{"formula": "attack of NH3(aq) that breaks the Si–N bond of Si(NH2)2F-NHSiH3 (a cluster representing silicon nitride)", "case": "associative attack at 1 molar etchant, with 3 more water molecules included explicitly", "xc": "r²SCAN-D4/SMD//B3LYP-D4", "remark": "this method missed its lab check; the change with temperature is unreliable; probably overstates the barrier, as another protonated group would leave first; ωB97M-V's Si-N barriers are far below those from measured etch rates", "log10(k_Eyring/s⁻¹) per bond at 80 °C with 1 mol/L etchant": -0.9}
{"formula": "the aqueous cleavage of the Si-N bond of Si(NHSiH3)2F-NHSiH3 (a cluster model of silicon nitride) by NH2O⁻", "case": "3 further explicit waters, etchant at 1 mol/L, associative path", "xc": "PBE0-D3(BJ)/SMD//B3LYP-D4", "remark": "this method missed its lab check; the change with temperature is unreliable; ωB97M-V's Si-N barriers are far below those from measured etch rates", "log10(k_Eyring/s⁻¹) per bond at 80 °C with 1 mol/L etchant": 4.5}
{"formula": "cleavage of the Si-N bond in Si(NH2)3-NH2 (Si3N4 cluster model) by aqueous HF in the presence of HCl", "case": "reactants plus 3 explicit H2O, preformed etchant complex conc. 1 M, associative mechanism", "xc": "LC-ωPBE-D3(BJ)/SMD//B3LYP-D4", "remark": "this method missed its lab check; the change with temperature is unreliable; ωB97M-V's Si-N barriers are far below those from measured etch rates", "log10 of the per-bond transition state theory rate in s⁻¹ at 80 °C with 1 M preformed etchant complex": 6.5}
{"formula": "aqueous oxidation of the Si-Si bond of Si(BH3⁻)(SiH3)(OH)-SiH3 (a cluster model of silicon with boron) by H2O2", "case": "microsolvated by 3 additional waters, 1 mol/L etchant, concerted oxidation", "xc": "PBE0-D3(BJ)/SMD//B3LYP-D4", "remark": "this method missed its lab check; the change with temperature is unreliable", "log10(k_Eyring/s⁻¹) per bond at 80 °C with 1 mol/L etchant": -5.1}
{"formula": "the aqueous oxidation of the Si-Si bond of SiH(SiH3)2-SiH3 (a cluster model of silicon) by peracetic acid", "case": "3 further explicit waters, etchant at 1 mol/L, one-step oxidation", "xc": "ωB97M-V/C-PCM//B3LYP-D4", "remark": "this method missed its lab check; the change with temperature is unreliable", "log10(k_Eyring/s⁻¹) per bond at 80 °C with 1 mol/L etchant": -6.6}
{"formula": "aqueous cleavage of the B-O bond of [B(OH)F2-OSiH3]⁻ (a cluster model of borosilicate glass) by acid hydrolysis with H3O⁺", "case": "3 additional explicit water molecules, 1 M etchant, dissociative pathway", "xc": "LC-ωPBE-D3(BJ)/SMD//B3LYP-D4", "remark": "this method missed its lab check; the change with temperature is unreliable; rough, as its top isn't a saddle", "log10(k_Eyring/s⁻¹) per bond at 80 °C with 1 mol/L etchant": 1.8, "log10(k_Eyring/s⁻¹) per bond at 160 °C with 1 mol/L etchant": 2.2}
{"formula": "HCl-induced splitting of Y(OH)2(H2O)-OY(OH)2(H2O) (Y2O3 model cluster) at its Y–O bond under aqueous conditions", "case": "3 extra explicit H2O, [preassociated etchant] = 1 M, via initial coordination of the entering group to the metal", "xc": "ωB97M-V/C-PCM//B3LYP-D4", "remark": "this method missed its lab check; the change with temperature is unreliable; the metal has fewer neighbors than in many solids, so may react far more easily than its film; the metal may hold too few waters; ωB97M-V's barriers on metals are below measured ones; forms with a further bridge, which can be much lower, were left out", "log10 of the per-bond transition state theory rate in s⁻¹ at 80 °C with 1 M preformed etchant complex": 5.1}
{"formula": "H3PO4-mediated aqueous Si–O bond hydrolysis in the Si(OSiH3)2(NH2)-OSiH3 cluster model of SiO_xN_y", "case": "associative attack at 1 molar etchant, with 3 more water molecules included explicitly", "xc": "ωB97M-V/C-PCM//B3LYP-D4", "remark": "this method missed its lab check; the change with temperature is unreliable", "log10(k_Eyring/s⁻¹) per bond at 80 °C with 1 mol/L etchant": 5.3, "log10(k_Eyring/s⁻¹) per bond at 160 °C with 1 mol/L etchant": 4.7}